Relaxed structures from a DFT study of interstitial O near the interface of Al2O3 on Al0.25Ga0.75N(0001)

They can include metastable forms and reference structures, such as a clean host or a free molecule. Learned potentials proposed many of the starting structures, and made any amorphous part.

A periodic cell (Al71Ga56H4N75O80, charge -2), relaxed in HSE06:
286
Lattice="11.4785 0 0 -0.4415 11.47 0 -0.3357 -0.4538 23.5157" pbc="T T T"
N 5.582 3.162 0.019
N 0.811 10.063 0.028
N 0.35 1.665 0.149
N 8.712 2.383 0.124
N 2.533 3.993 0.095
N 10.947 4.796 0.075
N 7.842 5.481 0.065
N 4.717 6.286 0.186
N 6.92 8.581 0.179
N 6.534 0.151 0.313
N 1.745 7.074 0.255
N 10.043 7.836 0.308
N 3.955 9.319 0.253
N 9.094 10.903 0.291
Al 5.174 1.445 0.724
Ga 2.183 2.166 0.679
Ga 10.465 3.006 0.701
Ga 7.353 3.702 0.696
Ga 4.331 4.456 0.741
Ga 10.946 11.301 0.734
Ga 1.216 5.251 0.774
Ga 9.575 5.99 0.804
Ga 6.54 6.752 0.784
Al 3.489 7.56 0.844
Ga 0.359 8.33 0.843
Ga 2.566 10.611 0.752
Al 8.284 0.71 0.876
Ga 8.668 9.078 0.892
Al 5.671 9.825 0.867
N 2.152 2.158 2.634
N 10.5 2.972 2.627
N 10.931 11.29 2.644
N 5.17 1.382 2.662
N 7.407 3.706 2.685
N 4.345 4.482 2.682
N 1.233 5.297 2.711
N 9.613 5.995 2.75
N 6.526 6.783 2.733
N 3.398 7.542 2.727
N 5.665 9.88 2.746
N 2.551 10.656 2.711
N 8.244 0.675 2.751
N 0.396 8.275 2.776
N 8.721 9.064 2.802
Ga 0.316 1.636 3.18
Al 6.505 0.176 3.346
Al 3.433 0.929 3.315
Ga 5.649 3.182 3.327
Ga 2.565 3.989 3.261
Ga 3.87 9.35 3.347
Ga 8.764 2.467 3.387
Ga 10.956 4.72 3.38
Ga 7.838 5.483 3.368
Ga 4.757 6.268 3.357
Al 1.681 7.016 3.387
Ga 10.071 7.784 3.387
Ga 6.955 8.562 3.414
Ga 0.8 10.089 3.371
Ga 9.16 10.868 3.378
N 0.262 1.571 5.034
N 6.509 0.179 5.242
N 3.35 0.987 5.243
N 2.591 3.975 5.173
N 8.848 2.476 5.334
N 5.67 3.204 5.277
N 10.94 4.702 5.318
N 7.817 5.526 5.316
N 4.802 6.297 5.308
N 1.67 6.994 5.283
N 10.035 7.817 5.332
N 3.867 9.356 5.286
N 0.792 10.07 5.304
N 9.146 10.81 5.322
N 6.991 8.543 5.358
Al 1.948 2.245 5.617
Ga 11.381 -0.102 5.895
Ga 8.302 0.697 5.926
Ga 5.154 1.437 5.915
Ga 7.457 3.702 5.94
Ga 4.318 4.477 5.879
Ga 9.621 5.993 5.926
Al 6.535 6.785 5.919
Ga 3.423 7.555 5.925
Ga 0.355 8.286 5.946
Al 8.738 9.07 5.934
Ga 5.642 9.862 5.921
Ga 2.538 10.646 5.936
Al 10.716 2.921 6.048
Ga 1.241 5.156 5.997
O 0.953 2.881 6.886
N 4.242 4.484 7.825
N 6.533 6.804 7.807
N 8.767 9.119 7.829
N -0.021 0.019 7.856
N 8.286 0.701 7.886
N 5.198 1.419 7.862
N 7.385 3.703 7.896
N 9.61 6.03 7.87
N 3.435 7.606 7.879
N 0.353 8.345 7.898
N 5.591 9.86 7.868
N 2.593 10.582 7.88
N 10.333 2.948 7.973
N 1.249 5.269 7.982
Al 0.42 1.846 8.402
Ga 4.754 6.276 8.422
Ga 6.978 8.618 8.441
Ga 6.531 0.171 8.512
Al 8.677 2.448 8.521
Ga 5.587 3.226 8.465
Ga 10.886 4.717 8.533
Ga 7.84 5.515 8.476
Ga 1.67 7.066 8.541
Ga 10.064 7.806 8.504
Al 3.871 9.343 8.492
Ga 0.805 10.146 8.541
Ga 9.244 10.934 8.481
Ga 3.511 0.836 8.643
Al 2.555 3.968 8.56
N 2.24 2.167 8.725
N 4.792 6.277 10.348
N 8.731 2.461 10.409
N 5.595 3.266 10.414
N 7.813 5.542 10.433
N 6.952 8.701 10.379
N 3.871 9.367 10.389
N 9.243 10.886 10.428
N 6.505 0.181 10.476
N 2.676 4.106 10.509
N 10.862 4.715 10.517
N 1.679 7.048 10.528
N 10.064 7.769 10.459
N 0.859 10.067 10.517
N 3.513 0.772 10.635
N 0.254 1.684 10.554
Ga 2.136 2.19 10.729
Al 10.448 2.925 11.043
Ga 7.393 3.726 10.95
Al 4.391 4.577 11.039
Ga 1.216 5.213 10.963
Ga 6.514 6.878 10.96
Ga 3.495 7.566 10.987
Ga 8.764 9.126 10.98
Al 5.598 9.9 11.004
Ga 8.309 0.662 11.081
Ga 5.192 1.492 11.098
Ga -0.041 -0.126 11.18
Ga 9.54 6.021 11.181
Ga 0.336 8.287 11.15
Al 2.577 10.548 11.173
H 8.326 0.617 12.624
O 6.584 7.371 12.732
O 5.304 9.902 12.747
O 7.368 3.42 12.802
O 4.772 4.779 12.803
O 1.055 4.963 12.803
O 3.853 7.455 12.803
O 9.06 8.995 12.819
O 4.842 2.023 12.914
O 10.413 2.972 12.897
O 1.935 2.365 13.026
O 8.989 6.158 13.027
O -0.247 10.749 13.006
O 2.567 10.702 12.973
O 0.218 7.901 13.068
Al 0.598 3.396 13.609
Al 8.137 7.696 13.552
Al 5.73 3.415 13.666
Al 5.294 8.288 13.701
Al 8.799 2.899 13.778
Al 3.974 6.027 13.839
Al 0.805 6.385 13.811
Al 10.572 9.239 13.921
Al 4.149 10.73 13.872
Al 3.383 2.148 13.964
Al 1.15 11.165 14.181
O 8.713 1.322 14.64
O 2.382 6.165 14.695
O 5.588 0.365 14.844
O -0.41 5.611 14.765
Al 9.295 5.774 14.806
O 6.939 8.58 14.769
O 4.167 3.533 14.873
O 5.095 6.78 14.934
O 4.225 9.289 14.892
O 3.163 0.669 14.994
O 9.476 7.671 15.032
O 0.464 0.826 15.075
O 6.715 2.926 15.132
O 9.056 4.01 15.088
O 9.487 10.223 15.111
O 0.743 9.679 15.151
Al 10.185 0.467 15.252
Al 7.07 1.093 15.444
O 0.733 3.393 15.383
O 7.503 5.863 15.574
Al 8.026 9.539 15.826
Al 6.49 7.257 16.016
Al 7.517 4.154 16.218
Al -0.18 4.762 16.343
Al 4.538 0.74 16.357
O 7.309 11.019 16.406
Al 2.312 6.308 16.468
Al 0.534 1.957 16.556
Al 4.375 3.848 16.607
Al 3.996 9.004 16.572
O 10.315 1.275 16.791
O 2.471 8.073 16.757
Al 0.971 9.127 16.785
O 9.698 5.732 16.912
Al 9.587 7.502 16.945
O 7.942 8.216 17.029
O 6.164 1.323 17.051
O 3.83 2.252 17.147
O 0.757 6.025 17.07
O 5.283 7.931 17.235
O 5.942 4.409 17.269
O 3.297 5.106 17.311
O 10.798 8.764 17.32
O 3.952 10.646 17.303
O -0.233 3.408 17.567
O 8.494 3.694 17.697
Al 7.183 0.27 17.926
O 1.5 1.34 18.005
Al 9.616 2.377 17.963
O 1.572 9.815 18.362
Al 9.067 5.24 18.594
O 8.492 1.099 18.656
Al 3.266 2.231 18.818
O 9.723 7.17 18.934
Al 5.061 7.573 18.953
Al 10.27 9.178 19.012
Al 1.515 -0.083 19.098
Al 5.886 4.541 19.082
O 5.909 10.687 19.075
O 2.103 3.587 19.217
Al 2.929 5.212 19.246
O 8.682 10.021 19.225
Al 4.089 10.568 19.203
O -0.633 10.906 19.189
Al 0.275 3.356 19.332
O 4.649 5.916 19.331
O 3.747 8.733 19.256
O 1.717 6.569 19.41
O 3.399 0.52 19.465
O 10.558 2.05 19.492
O 4.776 3.191 19.54
O 10.632 4.842 19.523
Al 1.962 8.371 19.526
Al 9.847 0.377 19.561
O 7.524 5.122 19.595
Al -0.159 6.574 19.68
Al 7.106 9.577 19.703
O 6.498 7.987 19.8
O 0.151 8.434 19.962
O 1.587 -0.351 21.009
O 6.703 1.991 21.193
O 0.544 3.52 21.206
O 3.048 5.021 21.172
O 3.994 10.526 21.179
O 9.275 0.515 21.279
O 2.071 8.596 21.341
O 3.397 2.188 21.418
Al 5.218 2.841 21.427
O 5.79 4.667 21.417
O 10.831 6.293 21.449
Al 3.186 0.362 21.538
O 8.924 3.755 21.463
Al 7.584 5.033 21.536
O 7.211 9.659 21.475
O 8.014 6.83 21.609
O 4.822 7.555 21.587
O 10.009 9.186 21.588
Al 0.488 9.503 21.609
Al 2.236 3.544 21.736
Al 10.586 4.469 21.679
Al 8.315 2.025 21.754
Al 4.466 5.807 21.837
Al 6.621 7.978 21.756
Al 3.683 8.924 21.907
Al 9.629 7.449 21.998
Al 8.723 10.377 21.995
H 0.01 1.197 22.646
H 6.228 -0.326 22.806
H 1.383 6.655 22.752
N 3.162 0.413 23.509

A periodic cell (Al71Ga56H4N75O80, charge -2), relaxed in HSE06:
286
Lattice="11.4785 0 0 -0.4415 11.47 0 -0.3357 -0.4538 23.5157" pbc="T T T"
N 5.576 3.176 0.022
N 0.798 10.087 0.043
N 8.721 2.396 0.139
N 2.528 3.998 0.107
N 10.949 4.794 0.1
N 7.843 5.49 0.062
N 0.353 1.681 0.179
N 4.713 6.288 0.187
N 6.919 8.588 0.171
N 3.951 9.326 0.241
N 6.533 0.161 0.295
N 1.737 7.079 0.259
N 10.041 7.84 0.306
N 9.108 10.916 0.308
Al 5.172 1.455 0.717
Ga 2.18 2.176 0.712
Ga 10.474 3.006 0.742
Ga 7.348 3.714 0.69
Ga 2.565 10.62 0.745
Ga 4.32 4.463 0.757
Ga 1.218 5.255 0.796
Ga 9.573 5.998 0.807
Ga 6.536 6.76 0.777
Al 3.486 7.568 0.834
Ga 0.355 8.347 0.839
Ga 10.952 11.338 0.79
Al 8.278 0.717 0.868
Ga 8.666 9.084 0.885
Al 5.668 9.835 0.851
N 5.17 1.392 2.648
N 8.23 0.684 2.737
N 2.153 2.169 2.671
N 10.509 2.97 2.683
N 7.395 3.721 2.679
N 4.321 4.486 2.705
N 1.232 5.303 2.738
N 6.521 6.792 2.723
N 3.395 7.548 2.712
N 5.665 9.889 2.726
N 2.551 10.663 2.691
N 10.94 11.366 2.72
N 9.611 6.007 2.754
N 0.39 8.299 2.769
N 8.721 9.075 2.79
Al 6.496 0.181 3.335
Al 3.441 0.928 3.319
Ga 0.362 1.696 3.335
Ga 5.636 3.186 3.325
Ga 2.55 3.981 3.326
Ga 3.871 9.356 3.326
Ga 8.737 2.47 3.357
Ga 10.949 4.738 3.386
Ga 7.831 5.497 3.361
Ga 4.75 6.277 3.352
Al 1.678 7.043 3.373
Ga 10.071 7.801 3.384
Ga 6.951 8.573 3.401
Ga 0.806 10.11 3.376
Ga 9.146 10.881 3.366
N 6.51 0.175 5.228
N 3.407 0.894 5.212
N 0.314 1.72 5.263
N 8.791 2.469 5.307
N 5.646 3.203 5.274
N 2.554 4 5.252
N 10.932 4.694 5.337
N 7.815 5.535 5.307
N 4.799 6.307 5.298
N 1.663 7.039 5.263
N 10.041 7.831 5.325
N 6.985 8.548 5.34
N 3.855 9.365 5.251
N 0.825 10.123 5.297
N 9.133 10.82 5.289
Ga 11.36 -0.091 5.903
Ga 8.277 0.672 5.923
Ga 5.156 1.416 5.923
Ga 2.103 2.207 5.915
Ga 7.419 3.719 5.928
Ga 4.321 4.499 5.894
Ga 9.615 6.017 5.931
Al 6.531 6.796 5.911
Ga 3.429 7.579 5.917
Al 8.731 9.075 5.922
Ga 5.629 9.862 5.911
Al 2.564 10.617 5.891
Al 10.525 2.933 5.974
Ga 1.23 5.254 5.955
Ga 0.356 8.344 5.958
N 2.647 10.533 7.725
N 11.284 -0.094 7.777
N 2.097 2.338 7.81
N 4.295 4.502 7.831
N 6.539 6.795 7.795
N 8.738 9.066 7.812
N 8.256 0.71 7.873
N 5.142 1.436 7.863
N 10.531 2.873 7.876
N 7.447 3.692 7.873
N 1.253 5.251 7.923
N 9.631 6.001 7.865
N 3.444 7.598 7.865
N 0.357 8.337 7.896
N 5.608 9.861 7.853
Ga 5.626 3.212 8.449
Ga 4.766 6.29 8.419
Ga 6.966 8.606 8.437
Al 3.868 9.365 8.446
Ga 6.484 0.196 8.503
Al 8.779 2.439 8.466
Al 2.581 3.987 8.459
Ga 10.921 4.683 8.507
Ga 7.852 5.515 8.464
Ga 1.671 7.069 8.52
Ga 10.078 7.795 8.503
Ga 9.166 10.873 8.457
Ga 3.303 0.886 8.554
Al 0.453 1.553 8.601
Ga 0.828 10.196 8.564
O 1.627 0.419 9.321
N 4.767 6.28 10.343
N 8.765 2.493 10.355
N 5.63 3.291 10.393
N 2.655 3.957 10.388
N 7.807 5.551 10.416
N 6.946 8.7 10.375
N 3.859 9.413 10.355
N 9.252 10.884 10.414
N 6.527 0.199 10.47
N 10.859 4.725 10.489
N 1.696 6.976 10.503
N 10.049 7.748 10.455
N 3.552 0.92 10.612
N 0.843 9.897 10.62
N 0.225 1.781 10.672
Ga 7.412 3.738 10.923
Ga 1.234 5.152 10.905
Ga 8.34 0.683 11.042
Ga 2.102 2.149 11.022
Al 4.377 4.555 10.983
Ga 6.5 6.877 10.952
Ga 3.482 7.604 10.963
Ga 8.77 9.124 10.976
Al 5.595 9.916 10.975
Ga 0.011 -0.166 11.14
Ga 5.234 1.529 11.083
Al 10.416 2.987 11.096
Al 2.531 10.632 11.083
Ga 9.527 6.024 11.162
Ga 0.334 8.19 11.181
H 8.372 0.732 12.586
O 6.592 7.354 12.728
O 5.327 9.9 12.725
O 7.364 3.434 12.781
O 4.723 4.769 12.761
O 1.106 4.95 12.758
O 3.859 7.475 12.78
O 9.068 8.983 12.818
O 4.845 2.042 12.92
O 10.384 3.026 12.936
O 2.585 10.8 12.931
O 1.943 2.402 13.022
O 8.989 6.135 13.018
O -0.255 10.763 13.022
O 0.206 7.859 13.099
Al 8.151 7.677 13.545
Al 0.567 3.446 13.636
Al 5.726 3.435 13.649
Al 5.305 8.289 13.68
Al 8.761 2.89 13.792
Al 3.972 6.038 13.805
Al 0.811 6.351 13.798
Al 4.164 10.729 13.823
Al 10.584 9.241 13.908
Al 3.4 2.16 13.985
Al 1.153 11.173 14.173
O 8.701 1.302 14.641
O -0.403 5.497 14.703
O 2.389 6.159 14.673
O 5.565 0.366 14.831
Al 9.301 5.745 14.797
O 6.949 8.571 14.759
O 4.174 3.556 14.874
O 5.092 6.779 14.915
O 4.228 9.298 14.863
O 3.132 0.71 15.022
O 9.5 7.629 15.023
O 0.46 0.833 15.066
O 6.717 2.922 15.11
O 9.037 3.99 15.105
O 0.765 9.687 15.146
O 9.491 10.207 15.118
Al 10.187 0.458 15.241
Al 7.054 1.084 15.432
O 0.789 3.381 15.397
O 7.499 5.853 15.572
Al 8.02 9.537 15.825
Al 6.491 7.25 16.001
Al 7.51 4.146 16.219
Al -0.161 4.752 16.339
Al 4.52 0.744 16.351
Al 2.329 6.322 16.444
O 7.287 11.008 16.401
Al 4.006 9.015 16.545
Al 0.545 1.946 16.554
Al 4.369 3.858 16.61
O 2.488 8.082 16.743
O 10.317 1.273 16.782
Al 0.98 9.124 16.777
O 9.716 5.719 16.893
Al 9.599 7.491 16.923
O 6.156 1.324 17.038
O 0.756 6.061 17.002
O 7.953 8.206 17.015
O 3.83 2.263 17.153
O 5.285 7.937 17.222
O 5.939 4.406 17.27
O 3.29 5.117 17.31
O 10.805 8.76 17.31
O 3.95 10.646 17.297
O -0.228 3.406 17.561
O 8.491 3.694 17.701
Al 7.174 0.272 17.917
O 1.501 1.338 18.007
Al 9.616 2.376 17.953
O 1.57 9.811 18.363
O 8.49 1.095 18.646
Al 9.073 5.242 18.584
Al 3.266 2.236 18.822
O 9.721 7.159 18.919
Al 5.059 7.58 18.942
Al 10.269 9.181 18.994
Al 1.514 -0.083 19.098
Al 5.887 4.545 19.083
O 5.903 10.697 19.077
O 2.101 3.592 19.216
Al 2.925 5.219 19.243
O 8.681 10.02 19.221
Al 4.082 10.568 19.2
O -0.636 10.908 19.184
Al 0.272 3.358 19.332
O 4.647 5.921 19.325
O 3.741 8.732 19.265
O 1.703 6.57 19.395
O 3.397 0.522 19.465
O 10.554 2.052 19.487
O 4.78 3.193 19.547
O 10.639 4.845 19.512
Al 1.95 8.373 19.527
Al 9.843 0.379 19.558
O 7.527 5.125 19.592
Al -0.17 6.576 19.686
Al 7.105 9.591 19.709
O 6.489 8.003 19.799
O 0.137 8.434 19.962
O 1.58 -0.344 21.01
O 6.71 2.004 21.211
O 0.542 3.521 21.212
O 3.043 5.028 21.172
O 3.986 10.532 21.179
O 9.278 0.521 21.282
O 2.055 8.6 21.344
O 3.394 2.195 21.418
Al 5.219 2.849 21.429
O 5.79 4.676 21.415
Al 3.179 0.37 21.54
O 8.93 3.763 21.47
Al 7.587 5.04 21.529
O 10.824 6.289 21.454
O 7.222 9.667 21.48
O 8.012 6.838 21.602
O 4.818 7.557 21.588
O 10.011 9.191 21.6
Al 0.475 9.516 21.618
Al 2.234 3.55 21.745
Al 10.589 4.467 21.701
Al 6.619 7.985 21.75
Al 8.325 2.035 21.765
Al 4.464 5.81 21.838
Al 3.675 8.925 21.897
Al 9.626 7.453 21.998
Al 8.734 10.386 22.009
H 0.01 1.209 22.676
H 6.223 -0.314 22.788
H 1.368 6.647 22.756
N 3.155 0.428 23.513

A periodic cell (Al71Ga56H4N75O79), relaxed in r2SCAN:
285
Lattice="11.4785 0 0 -0.4415 11.47 0 -0.3357 -0.4538 23.5157" pbc="T T T"
N 3.491 0.882 0.022
N 5.577 3.175 0.046
N 2.529 3.997 0.127
N 10.95 4.791 0.122
N 7.844 5.491 0.072
N 0.801 10.088 0.07
N 0.355 1.68 0.2
N 8.724 2.395 0.158
N 4.711 6.285 0.21
N 6.921 8.589 0.191
N 6.535 0.161 0.32
N 1.734 7.075 0.282
N 10.04 7.839 0.332
N 3.947 9.325 0.262
N 9.113 10.918 0.336
Al 5.174 1.455 0.733
Ga 2.18 2.176 0.725
Ga 7.349 3.716 0.693
Ga 10.476 3.002 0.758
Ga 4.321 4.459 0.775
Ga 1.221 5.248 0.814
Ga 9.57 5.996 0.816
Ga 6.539 6.759 0.786
Al 3.485 7.568 0.849
Ga 2.565 10.622 0.769
Ga 10.955 11.338 0.812
Al 8.282 0.716 0.887
Ga 0.354 8.347 0.855
Ga 8.667 9.088 0.906
Al 5.666 9.833 0.864
N 5.168 1.389 2.678
N 2.149 2.167 2.697
N 10.515 2.964 2.714
N 7.397 3.722 2.693
N 4.311 4.484 2.737
N 6.52 6.794 2.743
N 3.395 7.552 2.735
N 5.662 9.889 2.749
N 2.55 10.668 2.735
N 8.236 0.68 2.766
N 1.239 5.297 2.768
N 9.61 6.008 2.769
N 0.392 8.299 2.795
N 8.724 9.087 2.823
N 10.945 11.373 2.756
Al 6.498 0.18 3.345
Al 3.438 0.937 3.342
Ga 5.638 3.189 3.326
Ga 3.87 9.357 3.343
Ga 0.368 1.696 3.367
Ga 8.734 2.471 3.36
Ga 2.545 3.967 3.358
Ga 10.948 4.742 3.386
Ga 7.83 5.497 3.363
Ga 4.749 6.278 3.358
Al 1.681 7.039 3.38
Ga 10.067 7.801 3.387
Ga 6.951 8.575 3.411
Ga 0.801 10.109 3.393
Ga 9.16 10.889 3.398
N 6.513 0.176 5.247
N 3.382 0.969 5.259
N 0.357 1.731 5.336
N 8.79 2.47 5.319
N 5.652 3.213 5.284
N 2.533 3.934 5.319
N 10.927 4.7 5.346
N 7.812 5.538 5.318
N 4.794 6.301 5.316
N 1.666 7.026 5.28
N 10.032 7.829 5.339
N 3.869 9.355 5.289
N 0.781 10.108 5.334
N 6.994 8.555 5.362
N 9.168 10.839 5.352
Ga 8.28 0.677 5.931
Ga 5.172 1.434 5.907
Al 2.095 2.196 5.944
Ga 7.421 3.728 5.922
Ga 4.315 4.493 5.893
Ga 9.605 6.018 5.925
Al 6.53 6.798 5.914
Ga 3.431 7.568 5.922
Ga 0.342 8.312 5.944
Al 8.738 9.082 5.936
Ga 5.641 9.862 5.922
Ga 2.549 10.637 5.934
Ga 11.385 -0.076 5.967
Al 10.514 2.95 5.952
Ga 1.225 5.242 5.954
N 4.274 4.49 7.836
N 6.536 6.802 7.803
N 8.757 9.093 7.832
N -0.056 -0.056 7.926
N 8.286 0.701 7.891
N 5.162 1.441 7.859
N 2.061 2.223 7.873
N 10.502 2.899 7.864
N 7.444 3.694 7.877
N 1.254 5.221 7.932
N 9.62 6.007 7.869
N 3.436 7.619 7.875
N 0.35 8.309 7.893
N 5.587 9.87 7.87
N 2.569 10.602 7.884
Ga 5.633 3.231 8.444
Ga 4.761 6.293 8.419
Ga 6.967 8.612 8.447
Ga 6.503 0.187 8.508
Ga 3.395 0.93 8.516
Al 0.341 1.686 8.537
Al 8.753 2.442 8.47
Al 2.574 3.958 8.473
Ga 10.909 4.715 8.51
Ga 7.843 5.518 8.473
Ga 1.682 7.047 8.513
Ga 10.06 7.787 8.513
Al 3.864 9.368 8.488
Ga 9.196 10.88 8.507
Ga 0.802 10.088 8.551
N 4.771 6.274 10.339
N 8.782 2.46 10.355
N 5.609 3.266 10.381
N 2.656 3.972 10.387
N 7.816 5.53 10.423
N 6.943 8.691 10.382
N 3.861 9.407 10.383
N 6.462 0.2 10.471
N 3.369 0.891 10.488
N 0.311 1.679 10.492
N 10.88 4.691 10.483
N 1.697 7.024 10.488
N 10.066 7.753 10.461
N 0.852 10.039 10.515
N 9.218 10.879 10.454
Ga 7.411 3.709 10.923
Ga 1.24 5.194 10.892
Ga 5.127 1.51 11.036
Al 10.464 2.924 11.049
Al 4.386 4.556 10.988
Ga 6.507 6.858 10.965
Ga 3.499 7.591 10.984
Ga 8.752 9.102 11.008
Al 5.602 9.901 11
Ga 8.282 0.678 11.072
Ga 2.087 2.227 11.074
Al 2.557 10.596 11.118
Ga -0.057 -0.186 11.192
Ga 9.545 6.003 11.179
Ga 0.343 8.251 11.153
H 8.304 0.678 12.606
O 4.747 4.758 12.749
O 1.173 4.988 12.723
O 6.605 7.331 12.733
O 5.349 9.896 12.74
O 7.344 3.362 12.758
O 3.879 7.469 12.787
O 9.073 8.954 12.831
O 4.74 2.021 12.857
O 10.414 2.97 12.876
O 2.6 10.783 12.916
O 1.875 2.423 12.995
O 9.012 6.099 13.013
O -0.241 10.725 12.998
O 0.24 7.872 13.056
Al 5.698 3.385 13.631
Al 8.164 7.637 13.563
Al 0.519 3.564 13.676
Al 5.329 8.279 13.704
Al 8.769 2.843 13.754
Al 3.994 6.021 13.809
Al 0.844 6.369 13.789
Al 4.179 10.724 13.837
Al 3.324 2.168 13.994
Al 10.58 9.187 13.955
Al 1.148 11.156 14.194
O 8.695 1.274 14.629
O -0.355 5.342 14.601
O 2.411 6.165 14.662
O 5.55 0.394 14.824
O 4.148 3.546 14.846
Al 9.342 5.694 14.801
O 6.972 8.551 14.762
O 5.108 6.761 14.926
O 4.249 9.296 14.873
O 3.1 0.695 15.007
O 9.609 7.592 14.992
O 0.443 0.799 15.066
O 6.69 2.907 15.093
O 9.036 3.942 15.062
O 0.758 9.649 15.129
O 9.481 10.186 15.127
Al 10.172 0.44 15.266
Al 7.05 1.081 15.443
O 0.87 3.35 15.409
O 7.531 5.842 15.528
Al 8.007 9.537 15.852
Al 6.516 7.224 16.018
Al 7.504 4.131 16.188
Al -0.107 4.736 16.338
Al 4.515 0.753 16.361
Al 2.36 6.351 16.43
O 7.271 11.005 16.42
Al 0.56 1.924 16.56
Al 4.354 3.866 16.59
Al 4.036 9.027 16.564
O 2.52 8.099 16.742
O 10.315 1.275 16.79
O 9.753 5.685 16.824
Al 0.997 9.114 16.781
O 0.743 6.141 16.885
Al 9.656 7.468 16.912
O 6.154 1.338 17.046
O 7.994 8.162 16.988
O 3.82 2.27 17.136
O 5.935 4.422 17.234
O 5.316 7.943 17.228
O 3.272 5.115 17.299
O 10.813 8.777 17.305
O 3.955 10.659 17.304
O -0.202 3.405 17.557
O 8.491 3.698 17.674
Al 7.164 0.288 17.942
O 1.517 1.319 17.998
Al 9.614 2.38 17.959
O 1.573 9.806 18.371
Al 9.081 5.244 18.563
O 8.488 1.105 18.661
Al 3.27 2.232 18.816
O 9.728 7.116 18.87
Al 5.069 7.577 18.95
Al 10.277 9.203 18.98
Al 1.522 -0.086 19.108
Al 5.892 4.542 19.057
O 5.901 10.704 19.098
O 2.106 3.589 19.216
Al 2.926 5.218 19.25
O 8.681 10.016 19.213
Al 4.085 10.568 19.222
O -0.632 10.918 19.188
Al 0.279 3.361 19.342
O 4.65 5.915 19.312
O 3.744 8.727 19.27
O 1.688 6.56 19.366
O 3.401 0.525 19.478
O 10.56 2.057 19.489
O 4.79 3.186 19.534
O 10.645 4.84 19.501
Al 1.947 8.364 19.533
Al 9.847 0.387 19.571
O 7.529 5.12 19.579
Al -0.18 6.571 19.699
Al 7.107 9.598 19.729
O 6.496 8.005 19.812
O 0.12 8.427 19.96
O 1.581 -0.347 21.027
O 6.709 1.985 21.226
O 0.544 3.521 21.225
O 3.039 5.035 21.18
O 3.983 10.526 21.199
O 9.291 0.521 21.298
O 3.402 2.2 21.436
Al 5.223 2.846 21.422
O 5.79 4.671 21.427
O 2.047 8.584 21.354
O 8.93 3.76 21.477
Al 7.587 5.041 21.517
O 10.817 6.283 21.465
O 7.23 9.671 21.501
Al 3.181 0.373 21.556
O 8.016 6.837 21.61
O 4.819 7.552 21.604
O 10.017 9.191 21.627
Al 0.471 9.514 21.634
Al 10.589 4.459 21.72
Al 8.329 2.031 21.776
Al 2.236 3.551 21.761
Al 6.621 7.986 21.76
Al 4.465 5.806 21.858
Al 3.668 8.917 21.912
Al 9.626 7.453 22.02
Al 8.742 10.389 22.033
H 0.011 1.204 22.693
H 6.228 -0.308 22.81
H 1.362 6.639 22.777
